| compound | case | theory | remark | result |
|---|---|---|---|---|
| amorphous In-Ga-Zn oxide (In:Ga:Zn = 2:1:1) | O atom (bonded to 2 In and 2 Zn; 2.94 Å from the defect) at an O vacancy (charge 0; the missing O was bonded to 4 In; nearest metals In at 1.9 Å, In at 2.2 Å, In at 2.6 Å, In at 2.7 Å and Zn at 3.2 Å) | LAK on r2SCAN geometries | such values missed their lab check; a learned potential made the glass | oxygen-17 quadrupolar coupling C_Q 2.82 MHz |
| amorphous phase of In-Ga-Zn-O with 3:1:1 cation stoichiometry | O atom (bonded to 2 In and 1 Ga; 3.73 Å from the defect) at an O vacancy holding one H (charge -1; as H on metal; the missing O was bonded to 2 In and 1 Ga; nearest metals Ga at 1.9 Å, In at 2.2 Å, In at 2.5 Å, In at 3.5 Å and In at 3.7 Å) | LAK on r2SCAN geometries | such values missed their lab check; a learned potential made the glass; it may ionize in a larger cell; metals trap two of the electrons, and in HSE06 such forms are almost never as stable as charge +1 | oxygen-17 quadrupolar coupling C_Q 4.67 MHz |
| amorphous phase of In-Ga-Zn-O with 1:3:6 cation stoichiometry | O atom (bonded to 1 In and 3 Zn at 1.94 to 2.09 Å), defect-free, melt-quenched sample 3 | HSE06 on r2SCAN geometries | such values missed their lab check; a learned potential made the glass | oxygen-17 quadrupolar coupling C_Q 2.31 MHz |
| non-crystalline InGaZnO4 | O atom (bonded to 2 In, 1 Ga and 1 Zn at 2.03 to 2.24 Å), defect-free, melt-quenched sample 6 | r2SCAN with semicore states | such values missed their lab check; a learned potential made the glass | oxygen-17 quadrupolar coupling C_Q 4.24 MHz |
| amorphous phase of In-Ga-Zn-O with 4:2:3 cation stoichiometry | O atom (bonded to 3 In and 1 Zn at 2.08 to 2.25 Å), defect-free, melt-quenched sample 5 | r2SCAN with semicore states | such values missed their lab check; a learned potential made the glass | oxygen-17 quadrupolar coupling C_Q 2.06 MHz |
| amorphous indium zinc oxide with an atomic In:Zn ratio of 1:1 | O atom (bonded to 4 Zn at 1.88 to 1.99 Å), defect-free, melt-quenched sample 3 | r2SCAN | such values missed their lab check; a learned potential made the glass | oxygen-17 quadrupolar coupling C_Q 1.63 MHz; η_Q 0.08 |
| amorphous In-Ga-Zn oxide (In:Ga:Zn = 2:1:2) | O atom (bonded to 2 In and 2 Zn; 3.59 Å from the defect) at an O vacancy holding two H (charge +2; as one H on metal and a hydroxyl; the missing O was bonded to 3 In and 1 Ga; nearest metals Ga at 1.8 Å, In at 2.3 Å, In at 2.5 Å, In at 2.5 Å and Ga at 3.6 Å) | HSE06 on r2SCAN geometries | such values missed their lab check; a learned potential made the glass; the sign means little, as η is near 1 | oxygen-17 quadrupolar coupling C_Q 2.11 MHz |
| amorphous indium gallium oxide with an atomic In:Ga ratio of 3:1 | O atom (bonded to 1 In and 2 Ga; 3.18 Å from the defect) at interstitial H (charge +1; as a hydroxyl; nearest metals Ga at 2.4 Å, In at 2.5 Å, Ga at 2.5 Å, In at 2.6 Å and In at 3.3 Å) | HSE06 on r2SCAN geometries | such values missed their lab check; a learned potential made the glass | oxygen-17 quadrupolar coupling C_Q 5.37 MHz |